First-principles data

bare Cu(111) versus methylated amorphous SiO2 (a model of SiOCH), with 2.8 Si-CH3 and 1.4 OH per nm², initial uptake of bis(ethylcyclopentadienyl)ruthenium after the inhibitor methanethiol (100 Pa; a full layer wherever it stays), precursor at 10 Pa
functional: transition-state theory on optB88-vdW//r2SCAN+rVV10 (no better than guessing on published processes)
remark: r2SCAN+rVV10 missed its lab check on sticking probabilities; first steps on ideal surfaces, not a film's selectivity; one patch of a glass that a learned potential made; the limits are for a further step that takes 1 s or no time; the slab may have a lower form; this approach missed its lab check on selectivity
lower estimate of log10 of the relative uptake rate, Cu(111) vs. SiOCH, at T = 150 °C: -3.1
log10(uptake rate on Cu(111) / uptake rate on SiOCH) at 150 °C, upper limit: 2.2